Calculations on substitutional Cl on the Sc site at the Al$_{3}$Sc(111)/Ti(0001) coincidence interface (one solute per 0.87 nm² of interface, lattice-matched at 1:4 surface cells with a 0° twist, mismatch strain of -1.6% and -1.6% taken up by Ti) with RPBE (remark: the same calculation in r2SCAN missed its lab check; an idealized interface, with no sites tried inside the Ti; the conductor would break within itself first) yield a Rice-Wang change in work of separation per solute atom, solute on the Ti fracture surface (negative if embrittling) of -1.47 eV.